Calculated properties

Diffusion of interstitial O in RhAl (rhodium aluminide) in Pm-3m (at the highest-energy saddle point for 3D diffusion, O coordinated by 3 Al and 2 Rh) was studied in r2SCAN, where its d_min(O-Al) equals 1.82 Å, its d_min(O-Rh) equals 2.01 Å, its O offset from the nearest ideal Rh position equals 1.54 Å and its O jump distance equals 2.11 Å.
The substitutional-interstitial Co-O pair (Co on the Al site) in Al (aluminium) in Fm-3m (3.37 Å pair in a 108-site cell, 2 host atoms common to both first shells, O–Al coordination number 4) was studied in r2SCAN, where its d_min(O-Al) equals 1.86 Å.
Within r2SCAN, diffusion of interstitial O in NiAl (nickel monoaluminide) in Pm-3m (at the highest-energy saddle point for 3D diffusion, O coordinated by 3 Al and 2 Ni) is found to have a d_min(O-Al) of 1.82 Å, a d_min(O-Ni) of 1.89 Å, an O offset from the nearest ideal Ni position of 1.47 Å and an O jump distance of 1.00 Å.
Within r2SCAN, diffusion of interstitial O in Ni3Al (trinickel aluminide) in Pm-3m (at the highest-energy saddle point for 3D diffusion, O coordinated by 1 Al and 3 Ni) (remark: run without spin, though r2SCAN would give the crystal moments) is found to have a d_min(O-Al) of 1.76 Å, a d_min(O-Ni) of 1.78 Å, an O offset from the nearest ideal Al position of 1.41 Å and an O jump distance of 1.51 Å.
interstitial O at the asymmetric 52.2° grain boundary (3 -4 0)/(2 -11 10) (Σ75) in CsCl-type RuAl (site ranked 2 of 127 from the most stable by a learned potential, 0.75 solute atoms per nm²) was studied in r2SCAN (remark: it moved off that site as it relaxed), where its minimum O–Al separation equals 1.78 Å, its net atomic charge of the O solute from Bader analysis equals -1.50 e and its volume of the Voronoi polyhedron around the O solute equals 11.8 Å^3.
interstitial O solute at the asymmetric θ-CuAl2 grain boundary with boundary planes (-5 -3 4) and (-3 2 1) and misorientation angle 31° (number 29 of 88 candidate sites, most stable first, ranked by a machine-learned force field, solute areal density 0.91 nm⁻²) was studied in r2SCAN, where its minimum O–Al separation equals 1.84 Å and its volume of the Voronoi polyhedron around the O solute equals 10.9 Å^3.
Within r2SCAN, the V_Ir–O complex in IrAl in Pm-3m (O adjacent to 4 Al and 1 Ir) (remark: the real crystal is probably full of vacancies, unlike this ideal one) is found to have a d_min(O-Al) of 2.00 Å, a d_min(O-Ir) of 2.10 Å and a d(O–V_Ir) with the vacancy at the nearest ideal Ir site of 1.16 Å.
Within r2SCAN, O trapped at a vacancy of N in TiAlN2 in I41/amd (O next to 3 Al and 3 Ti) is found to have a d_min(O-Al) of 1.97 Å, a d_min(O-Ti) of 2.16 Å and a d(O–V_N) with the vacancy at the nearest ideal N site of 0.04 Å.